First-principles data

AlGe in F-43m by r²SCAN => volume 24.1 Å³ per atom
O1 Zr3 in R-3c, #167, (0001) surface plane by r²SCAN => surface energy 1.94 J/m²
Tl₄V₂O₇ (thallium pyrovanadate) in P-3m1, #164, (20-21) surface plane by r²SCAN => surface energy 0.28 J/m²
orthorhombic zinc tin nitride in Pna2₁, #33 by r²SCAN+rVV10 => formation energy -0.15 eV per atom
Mn1 N36 W18 Zn17 in P-3m1, #164, (10-10) surface plane by r²SCAN => surface energy 2.46 J/m²
ScV2O6 in Cm by r²SCAN+U => computed band gap 0.65 eV
Rh2Te3 in R-3c, (01-12) surface by r²SCAN => work function 4.70 eV
Sr2ErBiO6 in P21/c, (001) surface by the study of adsorption in HSE06 (starting from r²SCAN's structures) => adsorption energy of H2O by HSE06 -1.36 eV, adsorption energy of NH3 by HSE06 -1.05 eV, adsorption energy of H2O less that of NH3 by HSE06 -0.31 eV
GdIr in Cmcm by r²SCAN => volume 21.9 Å³ per atom
O4 Te1 Zn1 in P2₁/c, #14 by r²SCAN => shear modulus 81 GPa, Young's modulus 204 GPa
Rb3In2Sb3 in Cmcm by r²SCAN+rVV10 => shear modulus 13 GPa, Young's modulus 32 GPa
Ag1 Sb2 Te4 in R-3m, #166 by r²SCAN+D4 => bulk modulus 34 GPa
F6 Pt1 Zn1 in R-3, #148 by r²SCAN => magnetic moment 0.00 μB per atom
Bi1 Co2 O6 in P-31m, #162 by r²SCAN (remark: the magnetic order is undecided) => largest atomic moment 0.43 μB, magnetisation 0.17 T, size of the spin polarisation at Fermi level 72 %, lead of parallel spins over the best other order 4 meV per magnetic atom
Al1 O4 Ru1 in P2₁/c, #14, Fᵢ center by r²SCAN (remark: with one O atom pushed out of its site, with the framework broken) => binding energy of one added F atom -0.80 eV
Na16 Rb8 Sb7 Se32 Ta1 in I-42m, #121 by HSEsol => computed band gap with spin-orbit coupling 2.53 eV, density 3.82 g/cm³, energy above competing phases 3 meV/atom
Mg2 Te3 Zn1 in Cc, #9, (13-3) surface plane by r²SCAN => surface energy 0.36 J/m²
Cd1 Gd1 In2 in Cmcm, #63, (110) surface plane by r²SCAN (remark: on (110), next to Gd and In) => energy of H2's fragments side by side in r2SCAN 0.12 eV
Ti6GaGe in P-6m2 by r²SCAN => shear modulus 33 GPa, Young's modulus 90 GPa
Co3 Ge1 Pb5 in C2/m, #12, (110) surface plane by r²SCAN => surface energy 0.69 J/m²
O5 P1 Sb1 in C2/c, #15 by HSE06 => computed band gap 4.94 eV
Al4 Np1 in Imma, #74 by r²SCAN => volume 19.0 Å³ per atom
Pb8Sn7TaTe16 in Cm by r²SCAN+rVV10 => formation energy -0.30 eV per atom
In2BiTe in R-3m, (10-14) surface by RPBE => surface energy 0.10 J/m²